- GaIr₂Ti (I4/mmm), neutral Ir_Ga, 32-atom cell, from the pure elements: PET-MAD-S 1.6 (machine-learned potential) formation energy 1.25 eV
- ordered Cs₀.₅K₀.₅NaTe (P4mm), neutral Neᵢ, 24-atom cell, from the pure elements: MACE-MPA-0 (machine-learned potential) formation energy 0.18 eV
- ordered In₀.₅Ga₀.₅S₀.₅Se₀.₅ (C2/m), neutral V_Ga, 24-atom cell, from the pure elements: MACE-MPA-0+D3(BJ) (machine-learned potential) formation energy 2.44 eV
- Cd₃Mg₃S₄Te₂ (Cm), neutral V_Te (next to 3 Cd and 1 Mg), 36-atom cell, from the pure elements: r²SCAN+D3(BJ) (remark: doubtful: it includes the strain energy of another functional's geometry) formation energy 2.10 eV
- Al₂Mg₃GeO₈ (Cm), neutral V_O (site 3 of 8), 28-atom cell, from the pure elements: HSE06 hybrid DFT (remark: doubtful: it includes the strain energy of another functional's geometry) formation energy 3.73 eV
- AlGa₂N₃ (P4̄m2), neutral V_Ga (site 2 of 3), 48-atom cell, from the pure elements: PET-OMat-S+D3(BJ) (machine-learned potential) formation energy 7.27 eV
- LaCu6Si2 (P4/mmm), neutral Si vacancy, 36-atom cell, from the pure elements: HSE06 hybrid DFT (remark: doubtful: it includes the strain energy of another functional's geometry) formation energy 1.98 eV
- ordered Sr₀.₅Ca₀.₅CrO₄ (I4̄m2), neutral V_Cr (site 2 of 2), 36-atom cell, from the pure elements: vdW-DF-cx (remark: doubtful: it includes the strain energy of another functional's geometry) formation energy 14.98 eV